Compound & Symmetry & System & Method & Result \\
\hline
LaAuZnAs$_2$ & #156 & neutral As antisite on the Zn site, 45-atom cell, from the pure elements & PBEsol & defect formation energy 1.57 eV \\
Sc$_4$Ir$_3$ & #166 & - & r²SCAN & near-Fermi-level density of states (DOS, window half-width ≈ 0.4 eV) 0.493 states/eV per atom \\
BeHfSi(11$\bar{2}$0) surface & #194 & 9.2 Å film & r²SCAN & average nearest-neighbour interatomic distance 2.342 Å; film thickness (nucleus to nucleus) 7.638 Å; separation of the closest pair of atoms 2.128 Å \\
Sc$_2$Ga$_2$AlN$_5$ & #160 & - & TASK & calculated largest eigenvalue gap in the neighborhood of the Fermi level 2.250 eV; calculated HOMO-LUMO gap 2.250 eV \\